First-principles data

CCSD(T)//ωB97X-D3(BJ) gives the homogeneous gas-phase protolytic reaction between RuOClF3 and HCl producing RuOCl2F2 and HF (remark: the same calculation in ωB97M-V missed its lab check on transition metals' reaction enthalpies) a molar reaction enthalpy Δ_rH at T = 298 K of -48.5 kJ mol⁻¹.
PW6B95-D3(BJ)//ωB97X-D3(BJ) gives the gas-phase protolysis Hf(NH2)F3 + NH3 → Hf(NH2)2F2 + HF (remark: the same calculation in ωB97M-V missed its lab check on transition metals' reaction enthalpies) a molar reaction enthalpy Δ_rH at T = 298 K of 111.5 kJ mol⁻¹.
CCSD(T)//ωB97X-D3(BJ) gives the homogeneous gas-phase protolytic reaction between Ga(C2H5)I2 and HI producing GaI3 and C2H6 a molar reaction enthalpy Δ_rH at T = 298 K of -117.8 kJ mol⁻¹.
CCSD(T)//ωB97X-D3(BJ) predicts that the gas-phase ligand-exchange reaction RuF5 + AlI3 → RuF4I + AlFI2 (remark: not checked against measurements) has a molar reaction enthalpy Δ_rH at T = 298 K of -168.8 kJ mol⁻¹.
CCSD(T)//PBE0-D3(BJ) gives the gas-phase reaction RuI3 + SiH4 → RuHI2 + SiH3I (remark: not checked against measurements; the program warned about an electronic state) a ΔH(298 K) of reaction of 2.8 kJ mol⁻¹.
PW6B95-D3(BJ)//ωB97X-D3(BJ) predicts that the gas-phase ligand-exchange reaction BHBr2 + SiH4 → BH2Br + SiH3Br (remark: not checked against measurements) has a molar reaction enthalpy Δ_rH at T = 298 K of -5.4 kJ mol⁻¹.
r2SCAN-D4//ωB97X-D3(BJ) gives the gas-phase protolysis TiCpCl3 + HBr → TiCpBrCl2 + HCl (remark: the same calculation in ωB97M-V missed its lab check on transition metals' reaction enthalpies) a molar reaction enthalpy Δ_rH at T = 298 K of -0.8 kJ mol⁻¹.
ωB97M-V//ωB97X-D3(BJ) predicts that the homogeneous gas-phase protolytic reaction between Ir(CH3O)F5 and CH3OH producing Ir(CH3O)2F4 and HF (remark: this method missed its lab check on transition metals' reaction enthalpies; strong spin-orbit coupling is left out) has a molar reaction enthalpy Δ_rH at T = 298 K of -54.6 kJ mol⁻¹, a Gibbs free energy of reaction at 100 °C and 1 bar of -44.0 kJ mol⁻¹, a Gibbs free energy of reaction at 200 °C and 1 bar of -41.3 kJ mol⁻¹, a Gibbs free energy of reaction at 300 °C and 1 bar of -38.8 kJ mol⁻¹ and a Gibbs free energy of reaction at 400 °C and 1 bar of -36.5 kJ mol⁻¹.
PBE0-D3(BJ)//ωB97X-D3(BJ) gives the homogeneous gas-phase protolytic reaction between Sc(OH)Cl2 and H2O producing Sc(OH)2Cl and HCl (remark: the same calculation in ωB97M-V missed its lab check on transition metals' reaction enthalpies) a molar reaction enthalpy Δ_rH at T = 298 K of 39.7 kJ mol⁻¹.
CCSD(T)//ωB97X-D3(BJ) gives the gas-phase ligand-exchange reaction SiH3N(CH3)2 + SiCl(CH3)3 → SiH2ClN(CH3)2 + SiH(CH3)3 (remark: not checked against measurements) a molar reaction enthalpy Δ_rH at T = 298 K of -0.2 kJ mol⁻¹.
PW6B95-D3(BJ)//ωB97X-D3(BJ) gives the gas-phase ligand exchange WO2(CH3)Cl + Al(CH3)3 → WO2(CH3)2 + Al(CH3)2Cl (remark: not checked against measurements) a molar reaction enthalpy Δ_rH at T = 298 K of -32.7 kJ mol⁻¹.
PBE0-D3(BJ)//ωB97X-D3(BJ) gives the gas-phase reaction between CrO2Cl2 and SiF2 yielding the insertion product CrO2(SiClF2)Cl (remark: the same calculation in ωB97M-V missed its lab check on transition metals' reaction enthalpies; a species has a lower, rearranged form) a molar reaction enthalpy Δ_rH at T = 298 K of -182.6 kJ mol⁻¹.
PW6B95-D3(BJ)//ωB97X-D3(BJ) predicts that the gas-phase protonolysis CpRh(C2H4)2 + CH3SH → Rh(C2H4)2(CH3S) + CpH (remark: the same calculation in ωB97M-V missed its lab check on transition metals' reaction enthalpies) has a molar reaction enthalpy Δ_rH at T = 298 K of 112.5 kJ mol⁻¹.
r2SCAN-D4//ωB97X-D3(BJ) gives the gas-phase protolysis SiHCl3 + CH3C(O)OH → SiCl3OC(CH3)(O) + H2 a molar reaction enthalpy Δ_rH at T = 298 K of -81.9 kJ mol⁻¹.
r2SCAN-D4//ωB97X-D3(BJ) gives the gas-phase protolysis Rh(CH2CHCH2)3 + CH3C(O)OH → Rh(CH2CHCH2)2(CH3C(O)O) + CH3CHCH2 (remark: the same calculation in ωB97M-V missed its lab check on transition metals' reaction enthalpies) a molar reaction enthalpy Δ_rH at T = 298 K of -46.1 kJ mol⁻¹.
ωB97M-V//ωB97X-D3(BJ) (ωB97X-V for some structures) gives the gas-phase oxidative addition MoCp(CO)(NO) + HBr → MoHCpBr(CO)(NO) (remark: this method missed its lab check on transition metals' reaction enthalpies; the path may end in a higher isomer of the product) a molar reaction enthalpy Δ_rH at T = 298 K of -180.4 kJ mol⁻¹, a Gibbs free energy of reaction at 100 °C and 1 bar of -123.6 kJ mol⁻¹, a Gibbs free energy of reaction at 200 °C and 1 bar of -108.0 kJ mol⁻¹, a Gibbs free energy of reaction at 300 °C and 1 bar of -92.4 kJ mol⁻¹ and a Gibbs free energy of reaction at 400 °C and 1 bar of -76.8 kJ mol⁻¹.